Compound; Case; Method; Remark; Result
reaction Ta(N(CH3)2)3(NH3)* → Ta(N(CH3)2)2(NH3)* + N(CH3)2* on N-terminated ε-TaN(10-11); -; optB88-vdW//rev-vdW-DF2; this method puts whole depositions too far uphill; reaction energy (each species adsorbed separately) -0.98 eV
adsorbed RhF3 on Al/Rh-terminated RhAl(110); -; r²SCAN+rVV10//rev-vdW-DF2; "the same calculation in rev-vdW-DF2 missed its lab check; some starts fell apart, so it may be short-lived"; "adsorption energy (negative if bound) -5.14 eV; formation energy (against Rh(s), HF(g) and H2(g)) -0.42 eV"
amorphous InGaZnO4 generated with a cooling rate of 270 K/ps; "In atom (bonded to 5 O; 3.62 Å from the defect) at an O vacancy (charge +2; the missing O was bonded to 1 In, 1 Ga and 1 Zn; nearest metals Ga at 1.7 Å, Zn at 2.4 Å, In at 2.9 Å, Zn at 3.1 Å and In at 3.6 Å)"; DFT-r2SCAN; "such values missed their lab check, which had only other elements; a learned potential made the glass; the structure isn't a minimum in HSE06"; "quadrupole coupling C_Q of ¹¹⁵In 345 MHz; field-gradient asymmetry η 0.41"
sinoite (Si2ON2); Sn replacing Si (Sn_Si); G0W0@r²SCAN + r²SCAN relaxation energies; "the host's gap may be too narrow; not converged with the cell's size; not checked against measurements"; transition level above valence band (0/-2) 5.28 eV
amorphous Si3N4, surface groups: 4.3 NH2/nm² + 4.3 NH/nm²; "reaction [C5H7O2]* + MoCp2H2 → H* + [C5H7O2]MoH(C5H5)2 (MoCp2H2 = bis(cyclopentadienyl)dihydridomolybdenum) at a full inhibitor layer of acetylacetone (enol) (bound by Hacac + NH2* → C5H7O2* + NH3; 3.4 per nm²), less one molecule per cell,, 1.16 nm² cell"; HSE06-D3(BJ)//r²SCAN+rVV10; "not checked against measurements; a higher saddle may lie on the way; a spectator ligand has slipped on or left its metal; an unconfirmed saddle; its edge-sharing tetrahedra may be unusually reactive; one patch of a glass that a learned potential made; the slab has a lower form"; "transition-state energy (relative to the separated reactants) 4.16 eV; activation barrier (from the adsorbed state) 4.93 eV"
aqueous reaction of HCl with [In(OH)3-NH2]⁻, a cluster representing InN in base, to break the In-N bond; 3 further explicit waters, etchant at 1 mol/L, its parts already together, a path on which the metal first binds the new group; ωB97M-V/SMD//B3LYP-D4; "this method missed its lab check; includes the metal's uptake of water; the metal may hold too few waters"; "Gibbs energy of the reactant complex relative to the separated reactants (25 °C) -124.1 kJ/mol; Gibbs energy of the first transition state relative to the separated reactants (In-Cl forms, 25 °C) -107.5 kJ/mol; Gibbs energy of the intermediate relative to the separated reactants (with the bond whole and a new group other than water on the metal, 25 °C) -138.2 kJ/mol; Gibbs energy of the second transition state relative to the separated reactants (In-N breaks, 25 °C) -100.4 kJ/mol; Gibbs energy of the product complex relative to the separated reactants (25 °C) -117.4 kJ/mol"
gas-phase reaction Sn(NH2)2(NMe2)2 → Sn(NH2)2(NMe2) + NMe2; -; a collision-limit estimate on ωB97M-V//PBE0-D3(BJ); not checked against measurements; "log10 of an upper bound on the high-pressure rate constant in s⁻¹ (200 °C) -6.5; log10 of an upper bound on the high-pressure rate constant in s⁻¹ (300 °C) -1.8; log10 of an upper bound on the high-pressure rate constant in s⁻¹ (400 °C) 1.5"
anatase (TiO2); Li replacing Ti (Li_Ti); DFT-HSE06; this charge state isn't settled; "distance from the Li atom to its nearest neighbour, O (charge +2) 1.78 Å; displacement of the Li atom from the lattice site (charge +2) 0.51 Å; distance from the Li atom to its nearest neighbour, O (charge +1) 1.77 Å; displacement of the Li atom from the lattice site (charge +1) 0.49 Å; distance from the Li atom to its nearest neighbour, O (charge 0) 1.85 Å; displacement of the Li atom from the lattice site (charge 0) 0.52 Å"